formula; space group; system; functional; remark; result
IrGe; Pnma; ε_biax = -1% in the (001) plane; PET-OMat-S (machine-learned potential); -; "energy difference ΔE with respect to the unstrained lattice 2.812 meV/atom; average in-plane normal stress (+ tensile, − compressive) -2.853 GPa"
Ba3RhNbO7; I4mm; ε_biax = +1.2% in the (100) plane; DFT (PBEsol); -; "energy difference ΔE with respect to the unstrained lattice 2.754 meV/atom; average in-plane normal stress (+ tensile, − compressive) 2.721 GPa"
GaAl2Sb2As; Imm2; ε_biax = +0.5% in the (001) plane; PW91; -; "energy difference ΔE with respect to the unstrained lattice 0.369 meV/atom; average in-plane normal stress (+ tensile, − compressive) 0.421 GPa"
ZrNiAl-type YPdAl; -; ε_biax = -1% in the (11-20) plane; PET-OMAD-S (machine-learned potential); -; "energy difference ΔE with respect to the unstrained lattice 1.584 meV/atom; average in-plane normal stress (+ tensile, − compressive) -1.229 GPa"
WO3 (tungsten trioxide); Pm-3m; ε_biax = +0.5% in the (001) plane; PET-OMat-S (machine-learned potential); -; "energy difference ΔE with respect to the unstrained lattice 1.361 meV/atom; average in-plane normal stress (+ tensile, − compressive) 3.009 GPa"
anhydrite II (calcium sulfate); -; ε_biax = +1% in the (100) plane; PET-OMAD-S (machine-learned potential); -; "energy difference ΔE with respect to the unstrained lattice 1.250 meV/atom; average in-plane normal stress (+ tensile, − compressive) 1.549 GPa"
Cu2ZnSnS4 (CZTS); I-42m; ε_biax = +0.75% in the (110) plane; DFT (PBEsol); -; "energy difference ΔE with respect to the unstrained lattice 0.833 meV/atom; average in-plane normal stress (+ tensile, − compressive) 1.013 GPa"
Li7Ag2N3; R-3m; shear strain of +5.4% between the [1-100] and [0001] directions; DFT (PBE); -; "energy difference ΔE with respect to the unstrained lattice 2.465 meV/atom; τ 1.235 GPa"
Ti9Nb; P-6m2; +3% [0001] uniaxial strain; PET-MAD-S 1.6 (machine-learned potential); -; "energy difference ΔE with respect to the unstrained lattice 7.314 meV/atom; applied uniaxial stress (σ > 0 for tension) 4.344 GPa"
Si3GeO8; R-3; -1.5% biaxial strain in the (0001) plane; rigid-ion Morse (force field); -; "energy difference ΔE with respect to the unstrained lattice 3.723 meV/atom; average in-plane normal stress (+ tensile, − compressive) -4.872 GPa"
In2GaAlP4; I-4; ε_biax = +1% in the (100) plane; PET-MAD-S 1.6 (machine-learned potential); -; "energy difference ΔE with respect to the unstrained lattice 1.574 meV/atom; average in-plane normal stress (+ tensile, − compressive) 1.037 GPa"
Se3Cl2; P2_1/c; -1.2% [100] uniaxial strain; r2SCAN+D3(BJ); -; "energy difference ΔE with respect to the unstrained lattice 0.395 meV/atom; applied uniaxial stress (σ > 0 for tension) -0.303 GPa"
SnSiO4; Cmmm; -4.5% biaxial strain in (100), no Poisson relaxation; rigid-ion Morse (force field); -; "energy difference ΔE with respect to the unstrained lattice 82.39 meV/atom; average in-plane normal stress (+ tensile, − compressive) -32.62 GPa"
Ga6AlN7; C2/m; ε_biax = +1% in the (100) plane; GFN1-xTB (tight binding); doubtful: it relaxed to a cell whose proportions differ from the given one's by over 8%; "energy difference ΔE with respect to the unstrained lattice 1.348 meV/atom; average in-plane normal stress (+ tensile, − compressive) 1.862 GPa"
Na4SSe; P4/mmm; +2% biaxial strain in (001), no Poisson relaxation; DFT-LDA; -; "energy difference ΔE with respect to the unstrained lattice 4.123 meV/atom; average in-plane normal stress (+ tensile, − compressive) 1.345 GPa"
PbB2GeO6; R-3; +3% biaxial strain in (0001), no Poisson relaxation; DFT (PBEsol); -; "energy difference ΔE with respect to the unstrained lattice 22.04 meV/atom; average in-plane normal stress (+ tensile, − compressive) 10.49 GPa"